La4BiSbAs2 (space group P2/m) was studied in HSE06, where its calculated band gap with spin-orbit coupling equals 0.00 eV.
InIrRhTi (space group No. 119) was studied in r²SCAN, where its calculated band gap with spin-orbit coupling equals 0.00 eV.
In₃Pt₁₂Pd (space group No. 123) was studied in r²SCAN, where its calculated band gap with spin-orbit coupling equals 0.00 eV.
Pt₂Ca₁₃ (space group No. 2) was studied in r²SCAN, where its calculated band gap with spin-orbit coupling equals 0.00 eV.
Bi₂Pd₂Ca (space group No. 11) was studied in HSE06, where its calculated band gap with spin-orbit coupling equals 0.00 eV. In the lab, Bi2Pd2Ca (CaBe2Ge2 type, P4/nmm) shows a band gap of 0 eV (a metal, no gap).
Sn₂Ba₆Ge (space group No. 189) was studied in HSE06, where its calculated band gap with spin-orbit coupling equals 0.00 eV.
U₂NiLiS₅ (space group No. 36) was studied in r²SCAN, where its calculated band gap with spin-orbit coupling equals 0.00 eV.
Within r²SCAN, Mo3ReBe8 (space group P3m1) is found to have a calculated band gap with spin-orbit coupling of 0.00 eV.